Task: estimate the r2SCAN+rVV10 result for ZnO(10-10) grown on GaS(0001).
Answer: ideal work of separation (W_sep) 0.41 J m-2, shortest film–substrate distance 3.05 angstrom and interfacial dipole shift 0.45 eV

Task: estimate the r2SCAN+rVV10 result for YNbO4(010) grown on rhombohedral Ga2O3(01-12).
Answer: ideal work of separation (W_sep) 2.10 J m-2, shortest film–substrate distance 1.94 angstrom and interfacial dipole shift -0.24 eV

Task: estimate the r2SCAN result for the Ti3SiC2/InAlP2(001) interface.
Answer: γ_int -0.86 J m-2

Q: What does a dielectric-dependent hybrid+SOC give for the β-Al0.5In0.5GaO3/β-Al1.25In0.5Ga0.25O3 heterojunction on a (−201) β-Al0.25In0.25Ga1.5O3 substrate?
A: The conduction band offset of β-Al1.25In0.5Ga0.25O3 with respect to β-Al0.5In0.5GaO3 is 0.508 eV, the calculated Eg(β-Al0.5In0.5GaO3) is 4.755 eV and the calculated Eg(β-Al1.25In0.5Ga0.25O3) is 5.571 eV.

Task: estimate the r2SCAN result for crystalline Zr3WC4 on top of Al2O3 (remark: a learned potential made the glass).
Answer: metal work function after separation from the dielectric 3.283 eV and work of adhesion Wad for rigid separation 1.498 J m-2

Q: What does r2SCAN give for AgMo on top of ZrO2 (remark: a learned potential made the glass; this method failed a lab check: effective work function on HfO₂)?
A: The effective work function is 3.996 eV.

Task: estimate the r2SCAN+rVV10 result for Sn(100) grown on ThS2(100).
Answer: shortest film–substrate distance 2.71 angstrom and interfacial dipole shift -1.01 eV

Task: estimate the HSE06+SOC result for the InGaAs (56.25% In)/InGaSb (25% In) heterojunction on a (001) InAs substrate.
Answer: conduction band offset of In0.25Ga0.75Sb with respect to In0.5625Ga0.4375As 0.737 eV, valence band offset of In0.5625Ga0.4375As with respect to In0.25Ga0.75Sb -0.533 eV, calculated Eg(In0.5625Ga0.4375As) 0.208 eV and calculated Eg(In0.25Ga0.75Sb) 0.411 eV

Q: What does r2SCAN+rVV10 give for NiSi2(111) grown on Pd20Te7(11-20)?
A: The ideal work of separation (W_sep) is 2.70 J m-2, the shortest film–substrate distance is 2.35 angstrom and the contact potential difference is -0.15 eV.

Task: estimate the r2SCAN result for Re3Nb on top of ZrO2 (remark: a learned potential made the glass; this method failed a lab check: effective work function on HfO₂).
Answer: effective work function 4.004 eV

Q: What does r2SCAN give for Cu as an interstitial at the interface of SiO2 on Si0.75Ge0.25(001) (1.66×10¹⁴ per cm²) (remark: a nearly equal site gives another shift; energies inside the oxide are probably several eV too high; an idealized interface; this method failed its lab check)?
A: The energy of an interstitial in bulk Si0.75Ge0.25 relative to the main interface site is -0.10 eV, the energy of an interstitial at the interface relative to the main interface site is 0.00 eV, the relative energy (Si site in the 2nd atomic layer of Si0.75Ge0.25 vs. main interface site) is 0.05 eV, the E(O site, bulk SiO2) − E(main interface site) is 1.72 eV and the energy of an interstitial in bulk SiO2 relative to the main interface site is 1.72 eV.

Q: What does r2SCAN+rVV10 give for tetragonal ZrO2(100) grown on cubic GaN(110)?
A: The ideal work of separation (W_sep) is 1.79 J m-2, the shortest film–substrate distance is 1.88 angstrom and the interfacial dipole shift is -1.06 eV.

Q: What does r2SCAN+rVV10 with HSE06 band edges give for P63/mmc Lu(10-11) on Fm-3m BaSe(100) (remark: this method failed a lab check: a barrier's change between two metals on one substrate)?
A: The φBn is 0.11 eV and the φBp is 2.55 eV.

Q: What does r2SCAN give for interfacial selenium impurity on silicon lattice sites, epitaxial NiSi2(111) on Si(111), type A (impurity sheet density 1.95×10¹⁴ cm⁻²) (remark: a lone dopant may differ; an idealized interface; this method failed its lab check)?
A: The energy difference ΔE for Si-site substitution in bulk-like Si, measured from the main interface site is 0.95 eV, the energy for Si-site substitution in the sixth atomic plane of Si with respect to the main interfacial site is 0.90 eV, the energy change on moving the impurity from the main interface site to a substitutional site in the third atomic layer of Si is 0.73 eV, the dopant energy on the Si lattice site in the second Si atomic layer from the interface, relative to the primary interface site is 0.46 eV, the energy on the substitutional site in the first atomic layer of Si relative to the main interface site is 0.38 eV and the energy change on moving the impurity from the main interface site to the Si site in the first atomic layer of NiSi2 is 0.00 eV.

Q: What does r2SCAN with HSE06 band edges give for crystalline VWN2 on top of HfO2, with 2 interfacial O atoms per nm² (remark: a learned potential made the glass; doubtful)?
A: The φBp is 3.70 eV.

Q: What does HSE06 give for Bi_Si at the PtSi(001)/Si(001) interface (impurity sheet density 0.84×10¹⁴ cm⁻²) (remark: an idealized interface; the same calculation in r2SCAN failed its lab check)?
A: The energy difference ΔE for Si-site substitution in bulk-like Si, measured from the main interface site is 1.38 eV, the energy change on moving the impurity from the main interface site to a substitutional site in the third atomic layer of Si is 0.46 eV, the energy on the substitutional site in the first atomic layer of Si relative to the main interface site is 0.00 eV and the E(Si site, bulk PtSi) − E(main interface site) is 2.23 eV.

Q: What does r2SCAN+rVV10 with HSE06 band edges give for Os(0001) on TiO2-ended BaTiO3(001) (cubic perovskite structure)?
A: The φBn is 0.09 eV.

Task: estimate the r2SCAN+rVV10 result for Ni(111) grown on InGaO3(0001) (remark: this method failed a lab check: work of separation).
Answer: ideal work of separation (W_sep) 1.30 J m-2

Task: estimate the r2SCAN+rVV10 result for Im-3m Cr(100) on Ia-3 Y2O3(110) (remark: this method failed a lab check: work of separation).
Answer: ideal work of separation (W_sep) 1.47 J m-2

Task: estimate the a dielectric-dependent hybrid+SOC result for SrTiO3/KTaO3 on CaHfO3(001).
Answer: valence band offset of SrTiO3 with respect to KTaO3 0.401 eV, calculated Eg(SrTiO3) 3.372 eV and calculated Eg(KTaO3) 3.776 eV

Task: estimate the r2SCAN+rVV10 with HSE06 band edges result for Y2MoO6(010) on top of HfO2(010) [Pbca].
Answer: valence band offset of Y2MoO6 with respect to HfO2 0.54 eV and conduction band offset of Y2MoO6 with respect to HfO2 -2.14 eV

Task: estimate the r2SCAN result for germanium replacing silicon at the interface between Ti5Si3(0001) and Si(111) (impurity sheet density 1.95×10¹⁴ cm⁻²) (remark: another sort of site lies lower; the contact is strongly strained; an idealized interface; this method failed its lab check).
Answer: segregation energy from bulk Si -0.10 eV, bulk-to-interface segregation energy ΔE_seg (Ti5Si3 bulk reference) -0.13 eV and ΔE for impurity transfer (bulk Si → bulk Ti5Si3) 0.03 eV

Task: estimate the r2SCAN result for Ta2Ni on diamond(001).
Answer: γ_int 3.41 J m-2

Q: What does r2SCAN+rVV10 with HSE06 band edges give for Pm-3n Nb3Sn(110) on Pn-3m SiC2N4(110) (remark: this method failed a lab check: a barrier's change between two metals on one substrate)?
A: The φBn is 2.75 eV and the φBp is 2.82 eV.

Q: What does r2SCAN give for largely disordered Tl on amorphous HfO2 (remark: a learned potential made the glass)?
A: The metal work function after separation from the dielectric is 3.557 eV and the work of adhesion Wad for rigid separation is 0.249 J m-2.

Task: estimate the r2SCAN result for the TaB2/F-terminated diamond(110) interface.
Answer: γ_int -3.02 J m-2

Q: What does r2SCAN+rVV10 give for Zr2Se(100) grown on SnO(001) (remark: this method failed a lab check: work of separation)?
A: The ideal work of separation (W_sep) is 0.97 J m-2.

Q: What does r2SCAN with HSE06 band edges give for the ZrIr2/CdS(000-1) interface (remark: this method failed its lab check)?
A: The φBn is -0.07 eV and the φBp is 2.23 eV.

Task: estimate the r2SCAN with HSE06 band edges result for the WC/3C-SiC(110) interface (remark: this method failed its lab check).
Answer: φBn 0.61 eV and φBp 1.62 eV
When WC on SiC is measured, the Schottky barrier for electrons is 0.89 eV (n-type, CVD WC) and the Schottky barrier for holes is 1.81 eV (p-type, CVD WC).

Q: What does r2SCAN+rVV10 give for WSi2N4 on GaTe?
A: The interlayer binding energy per unit area is 15.88 meV/Å², the d_int is 3.638 angstrom and the dipole-induced potential step at the interface is -0.111 eV.

Q: What does r2SCAN+rVV10 give for Pnma YScO3(001) on P63/m Si3N4(10-10)?
A: The ideal work of separation (W_sep) is 2.19 J m-2, the shortest film–substrate distance is 1.68 angstrom and the interfacial dipole shift is -2.70 eV.

Task: estimate the r2SCAN+rVV10 with dielectric-dependent hybrid r2SCAN band edges result for AgAlS2(110) on top of ZnGeP2(110), lattice match 2 (remark: this method missed its lab check).
Answer: valence band offset of AgAlS2 with respect to ZnGeP2 -1.45 eV and conduction band offset of AgAlS2 with respect to ZnGeP2 0.48 eV